DFT (r2SCAN) predicts that interstitial S in metallic rhodium (Rh) (Fm-3m, No. 225) (lowest-energy site, S coordinated by 6 Rh) has a vibrational energy ħω of S in the fixed host (lowest of three modes) of 57 meV, a vibrational energy ħω of S in the fixed host (middle of three modes) of 57 meV and a vibrational energy ħω of S in the fixed host (highest of three modes) of 57 meV. DFT (r2SCAN) gives S trapped at a vacancy in W (Im-3m) (S next to 9 W) a vibrational energy ħω of S in the fixed host (lowest of three modes) of 23 meV, a vibrational energy ħω of S in the fixed host (middle of three modes) of 25 meV and a vibrational energy ħω of S in the fixed host (highest of three modes) of 25 meV.